compound  symmetry  theory  ε(0)
Lu2MoO6  I-42m  DFT (PBEsol)  12.0
Ca2Zr3O8  C2/m  DFT (PBEsol)  16.2